Simulation summary

DFT (PBE) run on Cr3Si-type Nb3Os, V_{Os}[0] defect, cell size N_atoms = 32 finished: mean outward relaxation of the nearest neighbours around the defect = 0.035 Å, maximum host-atom displacement = 0.036 Å
DFT-LDA run on ordered Cd0.8Hg0.2S (11-20) surface (R3m), 4.2 Å thick layer (remark: doubtful: it includes the strain energy of another functional's geometry) finished: surface energy per unit area = 0.41 J/m^2
DFT-LDA run on GeBiSbTe4 (R3m), Ge_{i}[0] defect, cell size N_atoms = 28 finished: calculated energy of the lowest unoccupied state relative to the highest occupied state = 0.000 eV
SevenNet-0 (machine-learned potential) run on Nb2Ti2CN3 (Cmmm), V_{Ti}[0] defect, pure-element reservoirs, 32-atom supercell finished: ΔE_f = 3.25 eV